Computed values

* ordered Ga0.5Al0.5BN2 in Pm, (010) biaxial strain, ε = -3%: LAK strain energy 34.72 meV per atom, direction-averaged in-plane stress σip (positive for tension) -21.82 GPa
* Ga4SiO8 in C2/m, +4.5% biaxial strain in the (001) plane: DFT (PBEsol) strain energy 42.70 meV per atom, direction-averaged in-plane stress σip (positive for tension) 13.92 GPa
* Al2GaN3 in P63mc, (0001) biaxial strain, ε = -1%: PET-OMat-S (machine-learned potential) strain energy 3.096 meV per atom, direction-averaged in-plane stress σip (positive for tension) -4.590 GPa
* Al3PSb2 in P3m1, +1.6% uniaxial deformation along [0001]: PET-OMAD-S (machine-learned potential) strain energy 2.020 meV per atom, σ (uniaxial, tension positive) 1.563 GPa
* BCo in Pnma, +3% shear, axes [001] and [010]: MACE-MPA-0 (machine-learned potential) strain energy 4.019 meV per atom, tangential stress 5.526 GPa
* AlGaSSe2 in Cc, (001) biaxial strain, ε = -4.5%: r2SCAN meta-GGA strain energy 31.24 meV per atom, direction-averaged in-plane stress σip (positive for tension) -5.219 GPa
* F4O2Rb2Te in I4/m, under uniaxial strain of -2.4% in the [001] direction, other dimensions fixed: MS-PBEl strain energy 1.412 meV per atom, σ (uniaxial, tension positive) -0.486 GPa
* O5Ta2 in Pmmn, -1% uniaxial deformation along [001]: r2SCAN meta-GGA strain energy 1.520 meV per atom, σ (uniaxial, tension positive) -3.963 GPa
* Pb5SnTe6 in C2/m, (100) biaxial strain, ε = +2.25%: r²SCAN+rVV10 strain energy 6.604 meV per atom, direction-averaged in-plane stress σip (positive for tension) 1.362 GPa
* zinc-blende CdSe in F-43m, +1% uniaxial strain along [110]: MACE-MPA-0+D3(BJ) (machine-learned potential) strain energy 0.272 meV per atom, σ (uniaxial, tension positive) 0.299 GPa
* BaSrSeSO8 in P3m1, +1% biaxial strain in the (10-10) plane, other dimensions held: PET-OMAD-S (machine-learned potential) strain energy 0.445 meV per atom, direction-averaged in-plane stress σip (positive for tension) 0.897 GPa
* BrF2K3 in Immm, +3% uniaxial deformation along [100]: SevenNet-0 (machine-learned potential) strain energy 1.733 meV per atom, σ (uniaxial, tension positive) 0.632 GPa
* ScInN2 in I41/amd, +1.5% biaxial strain in the (001) plane, other dimensions held: DFT (PBEsol) strain energy 6.424 meV per atom, direction-averaged in-plane stress σip (positive for tension) 5.889 GPa
* AlNbO6Sr2 in I4/m, under uniaxial strain of +2.4% in the [110] direction, other dimensions fixed: BEEF-vdW (remark: doubtful) strain energy 5.099 meV per atom, σ (uniaxial, tension positive) 5.720 GPa
* ordered Cs0.5Rb0.5K2TeH in I4/mmm, under uniaxial strain of -4.5% in the [110] direction, other dimensions fixed: AM05 strain energy 7.544 meV per atom, σ (uniaxial, tension positive) -1.724 GPa
* ordered Zr2PSe1.5S0.5 in Pm, under uniaxial strain of -2.25% in the [100] direction, other dimensions fixed: r²SCAN+D3(BJ) strain energy 5.689 meV per atom, σ (uniaxial, tension positive) -3.782 GPa
* kesterite Cu2GeTe4Zn, biaxially strained by -1.5% in the (001) plane, cell otherwise fixed: r²SCAN+D3(BJ)-ATM+SOC strain energy 4.851 meV per atom, direction-averaged in-plane stress σip (positive for tension) -1.999 GPa
* MgZnO2 in P4/mmm, +3% uniaxial strain along [110], other dimensions held: DFT (PBEsol) strain energy 6.187 meV per atom, σ (uniaxial, tension positive) 6.864 GPa
* GaAlP2 in P3m1, +3% uniaxial strain along [11-20], other dimensions held: GFN1-xTB (tight binding) strain energy 7.208 meV per atom, σ (uniaxial, tension positive) 3.414 GPa
* NaCl-type BaO, (001) biaxial strain, ε = +1%: r2SCAN meta-GGA strain energy 1.594 meV per atom, direction-averaged in-plane stress σip (positive for tension) 1.365 GPa
* zinc-blende CdTe, under uniaxial strain of +3% in the [001] direction, other dimensions fixed: MS2 strain energy 4.884 meV per atom, σ (uniaxial, tension positive) 1.511 GPa
* gray Se, +1% uniaxial deformation along [0001]: rVV10 strain energy 0.489 meV per atom, σ (uniaxial, tension positive) 0.589 GPa
* InGaPSb in Pmm2, +3% biaxial strain in the (100) plane: WC strain energy 17.70 meV per atom, direction-averaged in-plane stress σip (positive for tension) 3.186 GPa
* ordered CdS0.5Se0.5 in I41/amd, (001) biaxial strain, ε = +1.5%: r2SCAN meta-GGA strain energy 3.865 meV per atom, direction-averaged in-plane stress σip (positive for tension) 1.833 GPa